Within PBEsol ΔSCF on r2SCAN+rVV10 geometries, an O atom (in CH2O2; bonded to H and C) of reacted HCOOH (inserted into a surface Si-Si bond) on Si(100)-(2×1), with one OH and one H on each dimer, and every OH on the same side of the row (coverage 0.85 per nm²) (remark: not checked against measurements; other products may be lower) is found to have a core-level O 1s binding-energy shift (relative to O bonded to H and C in gaseous HCOOH) of -3.30 eV.